When Zr2ZnN in R-3m, No. 166 is calculated with r²SCAN+SOC (remark: doubtful: it includes the strain energy of another functional's geometry), the formation energy from the elements is -1.1 eV/atom. We ran MACE-MPA-0 (machine-learned potential) on InAu2Sb in P-6m2, No. 187 and found that its stiffness matrix element C44 is 18.04 GPa, its Hill-averaged Poisson ratio is 0.413, its isotropic aggregate VP is 2.928 km/s, its shear sound speed (polycrystalline) is 1.128 km/s and its Debye characteristic temperature from elastic data is 132.2 K. We ran DFT-HSE06 on a neutral Cu monovacancy (V_Cu) in ZrNbCu2Si4 in P4mm, No. 99 (periodic cell with 32 atoms) and found that its D(E) averaged from about 0.4 eV below to about 0.4 eV above EF is 0.186 states/eV per atom. We ran DFT-HSE06 on a Si substitutional on Al (Si_Al) in CuAlI4 in I-4, No. 82 (1/5 substitution) and found that its unit cell dimension c is 11.36 Å and its avg. dopant–NN distance (4 neighbors) is 2.623 Å. We ran DFT-r2SCAN on Zr3NiLi2Al3 in P-62m, No. 189 and found that its D(E) averaged from about 0.4 eV below to about 0.4 eV above EF is 0.517 states/eV per atom. When Hf4CuP in P4/mcc, No. 124 is calculated with DFT-HSE06, the theoretical band gap Eg is 0.0 eV. We ran DFT-HSE06 on ZnSe(11-20) in R3m, No. 160 (9.9 Å thick) and found that its theoretical direct band gap is 2.930 eV. In experiments on bulk ZnSe (F-43m), the band gap is 2.6 eV (300 K). We ran PET-MAD-S 1.6 (machine-learned potential) on a neutral Nb vacancy (next to 4 Cr and 4 Nb) in Nb3Cr in Fm-3m (32-atom cell, Nb-rich) and found that its defect formation energy is 3.2 eV. We ran rev-vdW-DF2 on neutral C in an interstitial position (C_i) in Ta3As in P1, No. 1 (32-site supercell, μ_As at the As-rich limit) (remark: doubtful: it includes the strain energy of another functional's geometry) and found that its defect formation energy is 0.6 eV. When a neutral In monovacancy (V_In) (site 3 of 3) in In6AlP7 in Cm, No. 8 (28-atom supercell, referenced to the pure elements) is calculated with DFT-r2SCAN, the defect formation energy is 4.9 eV. We ran DFT-HSE06 on the (001) surface of α-cristobalite BeF2 in P41212 (6.6 Å film) and found that its VBM depth below vacuum is 11.0 eV. When a 2D slab of ScSbS3 in P21/m, No. 11 (2-layer-thick film) is calculated with EV93, the electron affinity χ is 4.3 eV. We ran DFT-PBEsol on HgPbO3 in R-3, No. 148 and found that its theoretical E_LUMO − E_HOMO is 0.000 eV. We ran DFT-HSE06 on a neutral Pd monovacancy (V_Pd) (site 1 of 5) in CrPd14Ga in P4/mmm, No. 123 (periodic cell with 32 atoms) (remark: doubtful) and found that its net μ_spin per cell is 1.2 Bohr magnetons. When Ca6Si2SO in C2/m, No. 12 is calculated with MACE-MPA-0+D3(BJ) (machine-learned potential), the K0 is 52 GPa. We ran DFT-r2SCAN on a vanadium substitutional on Pt in ZrPtSe2Te2 in P-3m1, No. 164 (1/4 substitution) and found that its D(E) averaged from about 0.4 eV below to about 0.4 eV above EF is 0.288 states/eV per atom, its DOS spin polarization near EF is 13.36 %, its net μ_spin per cell is 1.135 Bohr magnetons and its maximum local spin moment is 1.629 Bohr magnetons.